First-principles data

Zr8Ga4BC3 in R-3m
functional: HISS
remark: doubtful: it includes the strain energy of another functional's geometry
alloy formation enthalpy from the R-3m parent compounds Zr<sub>2</sub>GaC and Zr<sub>2</sub>GaB: -5.725 meV atom⁻¹

B<sub>3</sub>CGa<sub>4</sub>Zr<sub>8</sub> in R-3m, No. 166
functional: HSE06
remark: doubtful: it includes the strain energy of another functional's geometry
alloy formation enthalpy from the R-3m parent compounds Zr<sub>2</sub>GaC and Zr<sub>2</sub>GaB: 0.225 meV atom⁻¹